Computed values

ScV3B8 (P6/mmm, #191); RPA@r²SCAN; formation enthalpy: -0.77 eV per atom
NaZn2GaO4 (I-42m, #121), -1% biaxial strain in the (110) plane; PBEsol+U; strain-induced change in total energy: 1.362 meV per atom; average in-plane stress (σxx + σyy)/2 (tensile > 0): -1.643 GPa